Task: estimate the DFT-r2SCAN result for Zr3C2Cl2 [P-3m1].
Answer: least plasma energy over polarisations 0.05 eV, ratio of the second-greatest to the greatest of the three principal plasma energies 1, share of sunlight that a flat surface absorbs 56 %, transmittance of daylight through a film 200 nm thick 2 %, plasmonic quality −ε1/ε2 at 555 nm 0.00 and reflectance at 555 nm 19 %

Q: What does DFT-PBEsol give for Mo2C8O2NCl4 [Amm2] (wavelength: 633, thickness: 10)?
A: The least plasma energy over polarisations is 0.11 eV, the ratio of the second-greatest to the greatest of the three principal plasma energies is 0.42, the width of the clear window above the lowest plasmon is 0.53 eV, the reflectance at 633 nm is 37 %, the plasmonic quality −ε1/ε2 at 633 nm is 0.00 and the lightness L* is 59.